DFT results

Tl4O4Cl2IBr in No. 42 | LDA | alloy formation enthalpy from the Pmm2 parent compounds Tl2O2ClBr and Tl2O2ClI -2.699 meV atom⁻¹